First-principles data

TaWMo2As2P2 (Pm), 1 + 1 superlattice
functional: SevenNet-l3i5 (machine-learned potential)
energy of formation: -0.48 eV per atom

BaCaAl4Pb2Si2 (P3m1), 2 + 2 superlattice
functional: MACE-MPA-0 (machine-learned potential)
volume: 26.0 Å³ per atom